DFT results

Fr2Rb2Ag4TeSe3 (Cm) was studied in DFT-PBEsol, where its V/N equals 31.6 Å³/atom.
Within DFT-PBEsol, MgRhCu2 (I4/mmm) is found to have a lowest q = 0 optical phonon frequency ν_opt (minus sign if imaginary) of 157.9 cm-1.
Hg4ZnSe4Te (Imm2) was studied in DFT-PBEsol, where its Hill-averaged shear modulus GH equals 15.84 GPa, its E_Hill equals 43.08 GPa, its isotropic Poisson ratio (VRH) equals 0.360, its polycrystalline longitudinal elastic wave velocity vl equals 3.083 km/s, its polycrystalline shear wave velocity equals 1.442 km/s and its Debye temperature from elastic constants equals 158.1 K.
Within DFT-r2SCAN, C2NTi3 (I4/mmm, tetragonal) (with the lattice vectors of Zr3C2N) is found to have a bulk resistivity × MFP, c direction of 14.09 10⁻¹⁶ Ω m².